rhombohedral CoCuAl$_5$ (space group R3m, rhombohedral), (11-20) slab, 5.6 Å film
functional: optPBE-vdW
total magnetic moment per atom: 0.2 μ_B/atom

Ti$_5$MoMn$_6$, (001) slab, about 12 Å thick ({110} on the underlying cubic axes), with Hf for the outermost Ti
functional: AM05
total magnetic moment per atom: 0.4 μ_B/atom

tetragonal FeCo$_5$Ga$_4$ (space group P4/mmm, tetragonal), (110) slab, 4.0 Å film
functional: HSE06 hybrid DFT
total magnetic moment per atom: 1.1 μ_B/atom

hexagonal MgFe$_2$ (space group P6$_3$/mmc, hexagonal), (10-10) slab, 4.1 Å film
functional: HSE12
total magnetic moment per atom: 1.9 μ_B/atom

Pt₆IrFe (space group I4/mmm)
functional: PBEsol+SOC
total magnetic moment per atom: 0.5 μ_B/atom

tetragonal Mn$_4$Fe$_2$Pt$_2$PdNi (space group I4mm, tetragonal)
functional: N12
total magnetic moment per atom: 1.9 μ_B/atom

triclinic Ir$_3$Co$_4$ (space group P-1, triclinic), (001) slab, 11.6 Å film
functional: GGA-PBEsol
total magnetic moment per atom: 0.8 μ_B/atom

tetragonal ReCr$_2$O$_6$ (space group P4$_2$/mnm, tetragonal), (100) slab, 6.7 Å film
functional: HSE06 hybrid DFT
total magnetic moment per atom: 0.7 μ_B/atom

AgTl2VCl6, (10-10) film, about 12 Å thick (on the ordered crystal's own axes)
functional: r2SCAN meta-GGA
total magnetic moment per atom: 0.2 μ_B/atom

orthorhombic TiMn$_2$Pt$_3$ (space group Cmmm, orthorhombic), (010) slab, 11.8 Å film
functional: r2SCAN meta-GGA
remark: not the ground state; doubtful
total magnetic moment per atom: 1.3 μ_B/atom

MnHfF6 (space group R-3), (10-10) surface, 6.7 Å film
functional: HISS
total magnetic moment per atom: 0.6 μ_B/atom

tetragonal Fe$_2$Al (space group I4$_1$/amd, tetragonal), (110) slab, 5.0 Å film
functional: r2SCAN+rVV10
total magnetic moment per atom: 1.8 μ_B/atom

cubic FeRhPdZn (space group F-43m, cubic)
functional: PBEsol+SOC
total magnetic moment per atom: 1.0 μ_B/atom

Ir2Rh, (001) film, about 11 Å thick, with Co for the outermost Rh
functional: GGA-PBEsol
total magnetic moment per atom: 0.2 μ_B/atom

rhombohedral CoAgCu$_2$ (space group R3m, rhombohedral), (11-20) slab, 6.5 Å film
functional: r2SCAN meta-GGA
total magnetic moment per atom: 0.5 μ_B/atom

cubic Fe$_3$Ge (space group Pm-3m, cubic)
functional: WC
total magnetic moment per atom: 1.6 μ_B/atom
measured: saturation moment per atom 1.65 μB (cubic)

cubic Ti$_2$MnFe (space group Fm-3m, cubic)
functional: rev-vdW-DF2+SOC
total magnetic moment per atom: 0.1 μ_B/atom

tetragonal MgMnCu$_2$S$_4$ (space group I-42m, tetragonal), (100) slab, 5.3 Å film
functional: GGA-PBEsol
total magnetic moment per atom: 0.4 μ_B/atom

tetragonal Ti$_3$MnPd$_4$ (space group P4/mmm, tetragonal), (110) slab, 4.4 Å film
functional: GGA-PBEsol
remark: doubtful
total magnetic moment per atom: 0.0 μ_B/atom

tetragonal Ti$_2$CrRh (space group P4/mmm, tetragonal), (110) slab, 8.5 Å film
functional: DFT-LDA
total magnetic moment per atom: 0.2 μ_B/atom

VNbO4 (space group C2/m)
functional: r2SCAN meta-GGA
total magnetic moment per atom: 0.3 μ_B/atom

trigonal BaRhBiO$_6$ (space group P312, trigonal)
functional: GGA-PBEsol
total magnetic moment per atom: 0.2 μ_B/atom

cubic PtCo$_3$Al$_4$ (space group Im-3m, cubic)
functional: r2SCAN meta-GGA
total magnetic moment per atom: 0.2 μ_B/atom

rhombohedral VMoF$_6$ (space group R-3, rhombohedral), (10-10) slab, 7.4 Å film
functional: GGA-PBEsol
total magnetic moment per atom: 0.6 μ_B/atom